{"compound": "C38H30N2O2", "space_group": "P-1", "method": "r2SCAN+rVV10", "electron effective mass [m_e]": 14.00}
{"compound": "monoclinic lanthanum iridium telluride (La₆IrTe₅)", "space_group": "C2/m", "system": "193Ir nuclear gamma resonance (NGR) spectrum", "method": "r2SCAN+rVV10", "isomer shift against Ir metal (Ir) [mm/s]": 3.36}